Computed values

Task: estimate the r²SCAN shifted to the HSE06 gap + SOC result for CaYbI4 (C2/m).
Answer: computed absorption onset relative to the band gap 0.01 eV, lowest photon energy with direct absorption coefficient α_dir ≥ 10 μm⁻¹ 2.80 eV, optical absorption coefficient for vertical transitions at a wavelength of 589 nm 0.00 per μm and ideal solar cell efficiency η (thickness L = 0.5 μm, direct absorption) 10.1 %

Q: What does r²SCAN+rVV10 shifted to the HSE06 gap give for Tl2Cu2TiTe4 (C222)?
A: The computed absorption onset relative to the band gap is 0.41 eV, the lowest photon energy with direct absorption coefficient α_dir ≥ 10 μm⁻¹ is 2.01 eV, the optical absorption coefficient for vertical transitions at a wavelength of 589 nm is 20 per μm and the ideal solar cell efficiency η (thickness L = 0.5 μm, direct absorption) is 21.6 %.